crystal; symmetry; method; lowest optical phonon at the zone centre (negative if imaginary) [cm⁻¹]
Y₂ZrAs₃; I4/mmm; MACE-MPA-0 (machine-learned potential); 74.61